Formula  System  Functional  Remark  Removal energy of the most easily removed site found, with surface species providing any ligands [eV]
Ge(100)-(2×1) with mixed OH/H termination (one OH and one H on every dimer, all OH on a common side of the row) in which 2.3 OH/nm² have been swapped for F  removal of one surface atom as GeF(g), 1.28 nm² cell  rev-vdW-DF2//r2SCAN+rVV10  not checked against measurements; an upper bound  4.08